Simulation summary

## the reaction H2* → 2 H* on Ru/Si-terminated CsCl-type RuSi(110) precovered with 8.2 Cl per nm², 0.97 nm² cell
optB88-vdW//rev-vdW-DF2 results
remark: not checked against measurements; the layer rearranges into a higher form than its reference, and a lower one may exist; the surface itself rearranges; the layer rearranges into a lower form than its reference; the layer has a lower arrangement that the search missed; the search may have missed a lower arrangement of the layer
ΔE$_r$ (each adsorbed species calculated separately): 0.58 eV